an O vacancy near the interface of SiO2 on Si3N4, 0.2 Å into the amorphous Si3N4 from interface 1, at a site bonded to 2 Si
functional: HISS
remark: one site in one model; the glass itself may hold the carrier; the defect moves or rebonds away from this site; not converged with the cell's size; the same calculation in HSE06 missed its lab check
defect level (+2/0) above EV of a-Si3N4: 0.16 eV